DFT results

BaAu11Zn (space group P-1), neutral Au vacancy (next to 11 Au, 1 Ba and 1 Zn), 26-atom cell, from the pure elements by r2SCAN → formation energy 0.3 eV
Bi₂Sb₂S₃ (space group R3̄m), neutral S vacancy defect (6-fold site), relative to the pure elements, supercell of 28 atoms by HSE06+D3(BJ) (remark: doubtful: it includes the strain energy of another functional's geometry) → formation energy 2.7 eV
TaRu3B (space group Pm-3m), neutral Ta vacancy, 35-atom cell, from the pure elements by HSE06 (remark: doubtful: it includes the strain energy of another functional's geometry) → formation energy 5.2 eV
AgAuS2 (space group P21/c), neutral Au vacancy, 32-atom cell, from the pure elements by MACE-MPA-0+D3(BJ) (machine-learned potential) → formation energy 1.9 eV
Sr₄Te₃ (space group R3̄m), neutral Sr vacancy defect (6-fold site), 28-atom simulation cell, Sr-rich chemical potentials by AM05 (remark: doubtful: it includes the strain energy of another functional's geometry) → formation energy 2.7 eV
Co₂In₃ (space group P3̄m1), neutral Co vacancy defect, 30-atom simulation cell, In-rich chemical potentials by PBEsol → formation energy -0.1 eV
AgNi5Te8 (space group I-4m2), neutral Te vacancy (next to 1 Ag and 3 Ni), 28-atom cell, from the pure elements by HSE06 (remark: doubtful: it includes the strain energy of another functional's geometry) → formation energy 0.4 eV
NbSn3S8, neutral Nb-on-Sn antisite (site 1 of 2) in a sheet, 36-atom cell, from the pure elements by SOGGA (remark: doubtful: it includes the strain energy of another functional's geometry) → formation energy -1.7 eV